HfSiO4 in I4_1/amd, #141, Cu(Si) defect | r2SCAN with HSE06 band edges (remark: less sure for a partly filled d or f shell; the host's gap may be too narrow; this method missed its lab check) | (+/0) level relative to the valence band maximum 0.61 eV | donor ionization energy (+/0) 6.64 eV | acceptor ionization energy (0/-) 1.70 eV | (0/-) level's depth below the conduction band minimum 5.54 eV | (-/2-) level relative to the valence band maximum 3.21 eV | (-/2-) level's depth below the conduction band minimum 4.03 eV
MgZnSe2 in P-4m2, #115, Ir(Mg) defect, atomically ordered alloy | DD-RSH-CAM (remark: spin-orbit coupling matters here, and is left out; less sure for a partly filled d or f shell) | (2+/+) level relative to the valence band maximum 0.58 eV | (2+/+) level's depth below the conduction band minimum 3.18 eV | (+/0) level relative to the valence band maximum 1.16 eV | donor ionization energy (+/0) 2.59 eV | acceptor ionization energy (0/-) 3.04 eV | (0/-) level's depth below the conduction band minimum 0.71 eV
rhombohedral BaTiO3 in R3m, Cd on Ba's site | DD-RSH-CAM (remark: the carriers may be the host's own; a charge may not be stable) | (4+/2+) level relative to the valence band maximum 1.37 eV | (4+/2+) level's depth below the conduction band minimum 3.83 eV | (2+/0) level relative to the valence band maximum 1.61 eV | (2+/0) level's depth below the conduction band minimum 3.58 eV
ferroelectric orthorhombic HfO2, N(O) defect, at the O site with 3 Hf neighbors (average distance 2.10 Å), spin moment 1 μB in the +2 charge state and 0 μB in the +1 charge state, with the +1 charge state in a metastable structure | HISS (remark: this method missed its lab check) | (2+/+) level relative to the valence band maximum 2.73 eV | (2+/+) level's depth below the conduction band minimum 4.24 eV